AlIn3O6 [R3], neutral In vacancy (site 3 of 3), 40-atom cell, from the pure elements / DFT (PBE) / energy of formation 7.34 eV
CoNi2S4 [I41/amd], neutral Ni-on-Co antisite, 28-atom cell, from the pure elements / DFT (PBE) / energy of formation 0.06 eV